{"formula": "Al2Lu", "sg": "Fd-3m", "case": "N_i-Va_Lu", "xc": "r²SCAN + defect scattering theory", "remark": "not checked against measurements", "dilute-limit defect resistivity per at.% [μΩ cm per at.%]": 47.3}
{"formula": "gaseous Ta(NtBu)H2", "case": "name: (tert-butylimido)dihydridotantalum", "xc": "binary-encounter-Bethe (BEB) theory on G0W0 levels//ωB97X-D3(BJ)", "remark": "not checked against measurements", "maximum total electron-impact ionization cross section [Å²]": 20.8, "incident electron energy at maximum ionization cross section [eV]": 68}
{"formula": "bare Cu(100) slab", "case": "S atom (bonded to 2 H, and to Cu of the surface) of intact adsorbed H2S, surface concentration Γ = 0.99 nm⁻²", "xc": "PBEsol ΔSCF on r²SCAN+rVV10 geometries", "S 2p3/2 BE (vs. EF, one-point calibration to experiment) [eV]": 164.03}
{"formula": "gallium zinc oxide (amorphous, 1 Ga per 5 Zn)", "case": "Ga atom (bonded to 4 O; to 5 O without the defect; 2.44 Å from the defect) at an O vacancy holding one H (charge +1; as H on metal; the missing O was bonded to 1 Ga and 2 Zn; nearest metals Zn at 1.7 Å, Zn at 1.9 Å, Ga at 2.4 Å, Zn at 2.8 Å and Zn at 2.8 Å)", "xc": "r²SCAN", "remark": "such values missed their lab check; a learned potential made the glass", "C_Q(⁷¹Ga) [MHz]": 18.2, "ηQ": 0.41}
{"formula": "Al8As7Sb", "sg": "F-43m", "case": "point defect B_i, ordered alloy, chemical potentials referenced to the elemental phases", "xc": "r²SCAN with HSE06 band edges", "remark": "a lower state may be missing; not checked against measurements", "midgap formation energy [eV]": 3.80, "thermodynamically stable charge state at EF = E_VBM + Eg/2 [e]": 1}
{"formula": "SiO2/Si(001) stack stretched biaxially by 1.5%", "case": "O atom (bonded to 2 Si at 1.63 to 1.70 Å with an angle of 148°; 2.2 Å from the defect's centre; 1.8 Å into the Si from the interface) at a Si vacancy (charge 0; 2.1 Å into the Si from the interface) in a stack", "xc": "PBEsol ΔSCF on HSE06 geometries", "remark": "atoms' shifts narrowly missed their lab check; one small model of the interface; atoms move off their sites", "O 1s core-level shift (CLS) referenced to the same atom in the defect-free cell [eV]": -0.50, "contribution of initial-state effects to the oxygen 1s XPS shift compared with the same atom without the defect [eV]": -0.29, "final-state term of ΔEB(O 1s) relative to the same atom in the defect-free model [eV]": -0.21}
{"formula": "gaseous AsMe2(OSiMe3)", "case": "name: dimethyl(trimethylsiloxy)arsine", "xc": "ωB97M-V without VV10//ωB97X-D3(BJ)", "remark": "not checked against measurements", "isotropic static electronic polarizability [Å³]": 18.4}
{"formula": "amorphous InGaZnO_x (In/Ga/Zn molar ratio 1/1/2)", "case": "O atom (bonded to 1 In, 1 Ga and 2 Zn at 1.85 to 2.31 Å), quenched sample no. 8, free of defects", "xc": "r²SCAN", "remark": "such values missed their lab check; a learned potential made the glass", "nuclear quadrupole coupling constant C_Q of ¹⁷O [MHz]": -3.42, "ηQ": 0.87}